melt-quenched amorphous Ge<sub>42</sub>Sb<sub>23</sub>Se<sub>7</sub>Te<sub>28</sub>
functional: r²SCAN with HSE06's shift
remark: a learned potential made the glass
refractive index (1550 nm): 4.813

melt-quenched amorphous Hf<sub>0.62</sub>Si<sub>0.19</sub>Sc<sub>0.13</sub>Al<sub>0.06</sub>O<sub>1.905</sub>
functional: DFT (r2SCAN)
remark: a learned potential made the glass
dielectric constant κ (static): 14.0

a-Cu<sub>26</sub>W<sub>74</sub>
functional: DFT (r2SCAN)
remark: a learned potential made the glass
mass density ρ<sub>m</sub>: 16.65 g/cm^3
average coordination number: 12.5
average nearest-neighbor bond length: 2.791 Å
formation energy relative to the pure elements: 0.451 eV atom⁻¹

amorphous Hf61La39 oxynitride with 39% N
functional: r²SCAN with HSE06's shift
remark: a learned potential made the glass
calculated Tauc gap: 3.47 eV
refractive index (633 nm): 2.340

melt-quenched amorphous As<sub>30</sub>Ge<sub>12</sub>S<sub>32</sub>Te<sub>26</sub>
functional: DFT (r2SCAN)
remark: a learned potential made the glass
dielectric constant κ (static): 13.0

amorphous Sb17Ag6Se57Te20
functional: r²SCAN+rVV10
remark: a learned potential made the glass
mass density ρ<sub>m</sub>: 5.385 g/cm^3
E: 20.1 GPa
average nearest-neighbor bond length: 2.649 Å
formation energy relative to the pure elements: -0.0223 eV atom⁻¹

melt-quenched amorphous Hf<sub>0.31</sub>Nb<sub>0.27</sub>Y<sub>0.22</sub>Zr<sub>0.2</sub>O<sub>2.025</sub>
functional: r²SCAN with HSE06's shift
remark: a learned potential made the glass
calculated Tauc gap: 4.36 eV
refractive index (633 nm): 2.136

amorphous Sb25Ge23Te42Se10
functional: r²SCAN with HSE06's shift
remark: a learned potential made the glass
refractive index (1550 nm): 4.927

melt-quenched amorphous Al<sub>0.65</sub>Si<sub>0.25</sub>Hf<sub>0.1</sub>O<sub>1.675</sub>
functional: r²SCAN+rVV10
remark: a learned potential made the glass
mass density ρ<sub>m</sub>: 3.653 g/cm^3
E: 123 GPa
avg. CN of cations: 4.53
average nearest-neighbor bond length: 1.803 Å
formation energy relative to the pure elements: -3.17 eV atom⁻¹

melt-quenched amorphous Al<sub>0.74</sub>Mg<sub>0.18</sub>Ba<sub>0.08</sub>O<sub>x</sub>N<sub>y</sub> (N/(N+O) = 0.13)
functional: DFT (r2SCAN)
remark: a learned potential made the glass
dielectric constant κ (static): 9.65

melt-quenched amorphous Hf<sub>0.82</sub>La<sub>0.12</sub>Si<sub>0.06</sub>O<sub>1.94</sub>
functional: r²SCAN+rVV10
remark: a learned potential made the glass
mass density ρ<sub>m</sub>: 8.565 g/cm^3
E: 130 GPa
avg. CN of cations: 6.29
average nearest-neighbor bond length: 2.139 Å
formation energy relative to the pure elements: -3.70 eV atom⁻¹

melt-quenched amorphous B<sub>0.44</sub>Si<sub>0.42</sub>Zr<sub>0.14</sub>O<sub>x</sub>N<sub>y</sub> (N/(N+O) = 0.47)
functional: r²SCAN with HSE06's shift
remark: a learned potential made the glass
calculated Tauc gap: 4.10 eV
refractive index (633 nm): 1.854